{"formula": "Al2SeTe", "sg": "R3m, rhombohedral", "case": "two-dimensional (2D) nanosheet, 2 layers", "xc": "PBE+D3(BJ)", "average nearest-neighbor distance [Å]": 2.550, "z_max − z_min of the atomic positions [Å]": 13.36, "average interlayer distance d [Å]": 8.338}
{"formula": "PtS2", "sg": "P-3m1, trigonal", "case": "two-dimensional (2D) nanosheet, 3 layers", "xc": "PBE+D3(BJ)", "average nearest-neighbor distance [Å]": 2.389, "z_max − z_min of the atomic positions [Å]": 11.92, "average interlayer distance d [Å]": 4.736}
{"formula": "Ni2PI", "sg": "Cm", "case": "(010) surface, 7.4 Å film", "xc": "GGA-PBE", "average nearest-neighbor distance [Å]": 2.222, "film thickness (nucleus to nucleus) [Å]": 10.02, "shortest interatomic distance d_min [Å]": 2.078}
{"formula": "N2NbTi(0 0 1) surface", "sg": "I41/amd, tetragonal", "case": "10.7 Å film", "xc": "r²SCAN", "average nearest-neighbor distance [Å]": 2.106, "film thickness (nucleus to nucleus) [Å]": 8.935, "shortest interatomic distance d_min [Å]": 1.989}
{"formula": "As4Ca4GaLi(0 1 0) surface", "sg": "Cm, monoclinic", "case": "4.2 Å film", "xc": "GGA-PBE", "average nearest-neighbor distance [Å]": 2.631, "film thickness (nucleus to nucleus) [Å]": 5.185, "shortest interatomic distance d_min [Å]": 2.356}
{"formula": "LiGaSSe", "sg": "Pmn21", "case": "(100) surface, 3.9 Å film", "xc": "GGA-PBEsol", "average nearest-neighbor distance [Å]": 2.347, "film thickness (nucleus to nucleus) [Å]": 2.402, "shortest interatomic distance d_min [Å]": 2.252}
{"formula": "tetragonal HfO2(1 0 0) surface", "case": "19.7 Å film", "xc": "GGA-PBE", "average nearest-neighbor distance [Å]": 2.056, "film thickness (nucleus to nucleus) [Å]": 18.55, "shortest interatomic distance d_min [Å]": 2.017}
{"formula": "L12 NbRu3(1 1 1) surface", "sg": "Pm-3m, cubic", "case": "4.5 Å film", "xc": "GGA-PBE", "average nearest-neighbor distance [Å]": 2.575, "film thickness (nucleus to nucleus) [Å]": 2.073, "shortest interatomic distance d_min [Å]": 2.575}
{"formula": "antifluorite Mg2Sn(1 1 1) surface", "case": "15.7 Å film", "xc": "GGA-PBE", "average nearest-neighbor distance [Å]": 2.904, "film thickness (nucleus to nucleus) [Å]": 13.18, "shortest interatomic distance d_min [Å]": 2.842}
{"formula": "Au", "case": "(111)-oriented film, about 12 Å thick, with Ni for the outermost Au", "xc": "GGA-PBE", "average nearest-neighbor distance [Å]": 2.689, "z_max − z_min of the atomic positions [Å]": 8.788, "distance from a substituent to the closest unsubstituted atom of the slab [Å]": 2.627}
{"formula": "GaLaSb2(1 1 0) surface", "sg": "C2221, orthorhombic", "case": "12.8 Å film", "xc": "GGA-PBEsol", "average nearest-neighbor distance [Å]": 2.847, "film thickness (nucleus to nucleus) [Å]": 12.37, "shortest interatomic distance d_min [Å]": 2.542}
{"formula": "Li2TaNbO6", "sg": "Amm2", "case": "(010) surface, 10.0 Å film", "xc": "GGA-PBE", "average nearest-neighbor distance [Å]": 1.896, "film thickness (nucleus to nucleus) [Å]": 9.244, "shortest interatomic distance d_min [Å]": 1.771}
{"formula": "MoTi(1 1 0) surface", "sg": "C2/m, monoclinic", "case": "3.9 Å film", "xc": "DFT-LDA", "average nearest-neighbor distance [Å]": 2.397, "film thickness (nucleus to nucleus) [Å]": 2.492, "shortest interatomic distance d_min [Å]": 2.381}
{"formula": "O3SrZr(1 0 0) surface", "sg": "Pnma, orthorhombic", "case": "5.8 Å film", "xc": "GGA-PBEsol", "average nearest-neighbor distance [Å]": 2.079, "film thickness (nucleus to nucleus) [Å]": 4.774, "shortest interatomic distance d_min [Å]": 1.935}
{"formula": "TaSiC2", "sg": "P63mc", "case": "(11-20) surface, 4.8 Å film", "xc": "GGA-PBE", "average nearest-neighbor distance [Å]": 1.884, "film thickness (nucleus to nucleus) [Å]": 3.353, "shortest interatomic distance d_min [Å]": 1.792}
{"formula": "In2Pd(0 1 0) surface", "sg": "I4/mmm, tetragonal", "case": "3.7 Å film", "xc": "r²SCAN", "average nearest-neighbor distance [Å]": 2.741, "film thickness (nucleus to nucleus) [Å]": 2.280, "shortest interatomic distance d_min [Å]": 2.741}